Task: estimate the r²SCAN+SOC result for La2Pt4GeSi3 (P-4m2).
Answer: density of states within about 0.4 eV of the Fermi level 0.470 states/eV per atom

Task: estimate the r²SCAN result for a neutral Zr-on-Ta antisite defect in Ir2TaZr (No. 123) (supercell size: 32 atoms).
Answer: density of states within about 0.4 eV of the Fermi level 0.682 states/eV per atom

Q: What does HISS give for Al-site Ge in Al2HfNb2 (No. 127) (1 out of 12)?
A: The density of states within about 0.4 eV of the Fermi level is 0.412 states/eV per atom.

Task: estimate the HISS result for a neutral Zn vacancy (5-fold site) in Sr2PtZn3Ge4 (P-4m2) (30-atom cell).
Answer: density of states within about 0.4 eV of the Fermi level 0.311 states/eV per atom

Task: estimate the HSE06 result for a neutral Sn vacancy (3-fold site) in Sn4Bi2P (R-3m) (28-atom cell).
Answer: density of states within about 0.4 eV of the Fermi level 0.422 states/eV per atom

Task: estimate the r²SCAN+rVV10 result for Al4Ga2LaPd (No. 123) (remark: doubtful).
Answer: density of states within about 0.4 eV of the Fermi level 0.210 states/eV per atom

Q: What does HISS give for cubic Nb3Sn?
A: The density of states within about 0.4 eV of the Fermi level is 0.927 states/eV per atom.

Q: What does r²SCAN give for Ga7LiNb10 (No. 8) (dopants close together)?
A: The density of states within about 0.4 eV of the Fermi level is 0.498 states/eV per atom.

Q: What does r²SCAN give for Zr2Ni3Sn2 (R3m)?
A: The density of states within about 0.4 eV of the Fermi level is 0.486 states/eV per atom.

Q: What does rVV10 give for Mo3VSe3Te5 (P3m1)?
A: The density of states within about 0.4 eV of the Fermi level is 0.193 states/eV per atom, the spin polarisation near the Fermi level is -19.89 % and the largest spin moment on one atom is 0.882 μB.

Task: estimate the r²SCAN+SOC result for Hf substituting for V (13-fold site) in V2P (Pnma) (1 in 16).
Answer: density of states within about 0.4 eV of the Fermi level 0.719 states/eV per atom

Task: estimate the r²SCAN+SOC result for Rh-site Ni (14-fold site) in Hf4Rh3Zn (No. 139) (1 out of 12).
Answer: density of states within about 0.4 eV of the Fermi level 0.639 states/eV per atom

Q: What does PBEsol give for Sb3SnTe4Y8 (No. 166)?
A: The density of states within about 0.4 eV of the Fermi level is 0.349 states/eV per atom, the shear modulus (Hill average) is 37.25 GPa, the Young's modulus (Hill average) is 93.70 GPa, the elastic constant C11 is 112.6 GPa, the elastic constant C12 is 32.96 GPa and the elastic constant C13 is 49.01 GPa.

Q: What does r²SCAN give for Se-site P in Sc2Se (No. 164) (1 out of 9)?
A: The density of states within about 0.4 eV of the Fermi level is 1.069 states/eV per atom.

Q: What does LDA give for a neutral native O interstitial in O12SrW4 (No. 229) (supercell size: 34 atoms)?
A: The density of states within about 0.4 eV of the Fermi level is 0.367 states/eV per atom.

Task: estimate the r²SCAN result for a neutral Cu vacancy in CuNb2Sn (No. 123) (supercell size: 32 atoms).
Answer: density of states within about 0.4 eV of the Fermi level 0.504 states/eV per atom